DFT-r2SCAN predicts that Mg2Co5GaSi2 (P4/mbm) has a ρλ along the worst axis of 49.2 ×10⁻¹⁶ Ω m².